We ran DFT-PBEsol on the neutral Ga vacancy (V_Ga) (6-fold site) in monoclinic Al1 Ga1 O3 (space group Cm) (supercell size: 30 atoms, reference: pure elements) and found that its E_f is 9.63 eV.
We ran rVV10 on the neutral In vacancy (V_In) in rhombohedral ordered In0.5Al1.5O3 (space group R3) (supercell size: 40 atoms, reference: pure elements) (remark: doubtful: it includes the strain energy of another functional's geometry) and found that its E_f is 7.15 eV.
When the neutral P vacancy (V_P) (site 3 of 3) in monoclinic As3 Ga2 In4 P3 (space group Cm) (supercell size: 36 atoms, reference: pure elements) is calculated with r2SCAN+SOC (remark: doubtful: it includes the strain energy of another functional's geometry), the E_f is 2.74 eV.
When the neutral In vacancy (V_In) in tetragonal Ga2 In1 N3 (space group I-4m2) (supercell size: 30 atoms, reference: pure elements) is calculated with DFT-PBE (remark: doubtful: it includes the strain energy of another functional's geometry), the E_f is 4.92 eV.
We ran DFT-r2SCAN on the neutral P vacancy (V_P) (8-fold site) in triclinic P4 Sr3 (space group P1) (28-atom cell, P-rich growth conditions) and found that its E_f is 1.85 eV.
We ran DFT-PBEsol on a neutral Nb-on-Zr antisite (site 2 of 2) in Zr3NbC4 (space group R-3m) (32-atom cell, from the pure elements) (remark: doubtful: it includes the strain energy of another functional's geometry) and found that its E_f is 0.61 eV.
When a neutral C interstitial in TaVN2 (space group P-6m2) (36-atom cell, from the pure elements) is calculated with DFT-PBEsol, the E_f is 5.46 eV.
We ran DFT-r2SCAN on neutral interstitial Cd (Cd_i) in cubic Ca1 Cd3 (space group Pm-3m) (32-atom cell, Cd-rich growth conditions) (remark: doubtful) and found that its E_f is -1.42 eV.
When a neutral Cd vacancy in Na2CdPb (space group F-43m) (32-atom cell, from the pure elements) is calculated with DFT-PBEsol, the E_f is 0.60 eV.
We ran PET-MAD-S 1.6 (machine-learned potential) on a neutral Rh-on-Te antisite in RhTe (space group P63/mmc) (32-atom cell, Rh-rich) and found that its E_f is 1.68 eV.
We ran revPBE on the neutral Sb vacancy (V_Sb) in cubic Hg1 Pd2 Sb1 (space group Fm-3m) (supercell size: 32 atoms, reference: pure elements) (remark: doubtful: it includes the strain energy of another functional's geometry) and found that its E_f is 0.04 eV.
When neutral interstitial O (O_i) in C15 HfZn2 (24-atom cell, Zn-rich growth conditions) is calculated with DFT-PBEsol, the E_f is -3.11 eV.
When the neutral C vacancy (V_C) in trigonal C1 Ge7 (space group P3m1) (32-atom cell, C-rich growth conditions) is calculated with revTPSS (remark: doubtful: it includes the strain energy of another functional's geometry), the E_f is -2.09 eV.
When the neutral Al vacancy (V_Al) (site 1 of 3) in monoclinic ordered In0.25Al0.75N (space group Cm) (supercell size: 32 atoms, reference: pure elements) is calculated with DFT-PBE (remark: doubtful: it includes the strain energy of another functional's geometry), the E_f is 8.63 eV.
When neutral antisite Mo on the W sublattice (Mo_W) in trigonal ordered W0.5Mo0.5S1.5Se0.5 (space group P3m1) (supercell size: 24 atoms, reference: pure elements) is calculated with PET-OMAD-S+D3(BJ) (machine-learned potential), the E_f is -0.23 eV.
We ran DFT-PBE on the neutral Ge vacancy (V_Ge) (9-fold site) in tetragonal Ge2 Hf1 Sc2 Sr1 (space group I4mm) (supercell size: 30 atoms, reference: pure elements) and found that its E_f is 2.48 eV.